Task: estimate the r²SCAN+rVV10 result for the reaction HfCpCl3 → Hf(C5H5)Cl2* + Cl* (HfCpCl3 = trichloro(cyclopentadienyl)hafnium) at a full inhibitor layer of acetic acid (bound by AcOH → C2H3O2* + ½ H2; 7.4 per nm²), less one molecule per cell, on clean (110) facet of W (in-plane cell area 1.48 nm²) (remark: its electronic state is in doubt; the inhibitors move aside, over an unknown barrier).
Answer: Bader charge on the reacting W atom in the transition state 0.30 e, Bader charge on the reacting Hf atom in the transition state 1.95 e and Bader charge on the reacting Cl atom in the transition state -0.62 e